DFT results

formula	symmetry	system	method	remark	result
gaseous RhCl(CO)⁺	-	cation of: carbonylchlororhodium	ωB97M-V//ωB97X-D3(BJ)	-	ground-state 2S + 1 value 2
SrPtIn2	Cmcm	r2SCAN structure, axes a < c < b	LAK	-	product of bulk resistivity and electron mean free path for current along a, with constant mean free path 19.0 ×10⁻¹⁶ Ω m²; ρλ along the b axis at constant λ 27.1 ×10⁻¹⁶ Ω m²; resistivity–mean free path product for transport along c, constant-λ approximation 14.2 ×10⁻¹⁶ Ω m²; resistivity scaling figure of merit ρλ (constant-λ approximation, from orientation-averaged σ) 18.8 ×10⁻¹⁶ Ω m²
*Ir(CH2CHCH2)3 → *Ir(CH2CHCH2)2(CH2CCH2) + *H over Ir(211)	-	-	optB88-vdW//rev-vdW-DF2	the same calculation in rev-vdW-DF2 missed its lab check	E_a from the adsorbed reactant 1.36 eV; apparent activation barrier, referenced to the gas-phase reactant -3.97 eV
Cl-atom loss on electron ionization of gaseous InClI (products: InI⁺ + Cl + 2 e⁻)	-	-	r²SCAN-D4//ωB97X-D3(BJ)	not checked against measurements	thermodynamic threshold energy at 0 K 10.93 eV
O2 adsorbed on β-Si3N4(0001) with 6.0 OH and 6.0 NH per nm²	-	coverage 0.67 per nm², intact	r²SCAN+rVV10	the surface is metastable, as it has a lower form	surface preparation energy (distortion to the adsorption geometry) 0.00 eV; energy cost of distorting the adsorbate from its free geometry to its adsorbed geometry 0.00 eV; interaction energy between the deformed adsorbate and the deformed surface -0.16 eV; dispersion component of the adsorption energy from the nonlocal correlation functional -0.10 eV; adsorption ΔZPE 0.02 eV; highest-frequency harmonic mode of the adsorbate 1620 cm-1
low-density non-crystalline InGaZnO4 (mass density 5.24 g/cm³)	-	Zn atom (neighbours O at 1.90, 1.95, 2.03 and 2.30 Å; H at 1.76 Å; nearest metal Ga at 2.90 Å; 1.76 Å from the defect) at interstitial H (charge 0; as H on metal; nearest metals Zn at 1.8 Å, In at 2.7 Å, In at 3.0 Å, Zn at 3.4 Å and Zn at 3.5 Å)	LAK on r²SCAN geometries	a learned potential made the glass; the isotropic part lacks core polarization; this form is never the stable one in HSE06	isotropic HFCC of ⁶⁷Zn -42.7 MHz; smallest-magnitude ⁶⁷Zn A-tensor principal component -16.7 MHz; principal ⁶⁷Zn hyperfine coupling constant of intermediate magnitude -48.6 MHz; ⁶⁷Zn hyperfine tensor eigenvalue of greatest magnitude -62.8 MHz
ZrO2:Gd,Ta (12.5 and 12.5 cat%, respectively) in the monoclinic P21/c phase	-	σ = 0, single SQS configuration, Zr24Gd4Ta4O64	r²SCAN+rVV10	not checked against measurements	B_VRH 149 GPa; Hill-averaged shear modulus 88 GPa
gas-phase ion-pair formation e⁻ + Mn(MeCp) → Mn⁺ + MeCp⁻ + e⁻	-	-	CCSD(T)//ωB97X-D3(BJ)	not checked against measurements	thermodynamic threshold energy at 0 K 8.21 eV